[r2SCAN+rVV10] a parallel bilayer of WS2 sliding from AbA BcB to AbA CaC stacking, under a vertical pressure of 2 GPa, sites lettered from the bottom, anions in capitals (remark: not checked against measurements): energy of a shear domain wall (Frenkel-Kontorova model) = 1.271 eV/nm, energy of a tensile domain wall (Frenkel-Kontorova model) = 2.038 eV/nm, width of a tensile domain wall (Frenkel-Kontorova model) = 5.44 nm
[LDA] bilayer PtSe2 in antiparallel alignment as it slides from the AbC AcB to the AbC BaC configuration, anion sites in capitals, lowest plane first, at a biaxial strain of -4% (remark: not checked against measurements): energy of a shear domain wall (Frenkel-Kontorova model) = 0.878 eV/nm, energy of a tensile domain wall (Frenkel-Kontorova model) = 1.556 eV/nm, width of a tensile domain wall (Frenkel-Kontorova model) = 4.36 nm
[optB86b-vdW] a parallel bilayer of WSe2 sliding from AbA BcB to AbA CaC stacking, under a vertical pressure of 8 GPa, sites lettered from the bottom, anions in capitals (remark: not checked against measurements; sensitive to the choice of valence shells): energy of a shear domain wall (Frenkel-Kontorova model) = 1.875 eV/nm, energy of a tensile domain wall (Frenkel-Kontorova model) = 2.930 eV/nm, width of a tensile domain wall (Frenkel-Kontorova model) = 3.21 nm
[r2SCAN+rVV10] a parallel bilayer of MoS2 sliding from AbA BcB to AbA CaC stacking, sites lettered from the bottom, anions in capitals (remark: not checked against measurements): energy of a shear domain wall (Frenkel-Kontorova model) = 0.918 eV/nm, energy of a tensile domain wall (Frenkel-Kontorova model) = 1.499 eV/nm, width of a tensile domain wall (Frenkel-Kontorova model) = 6.73 nm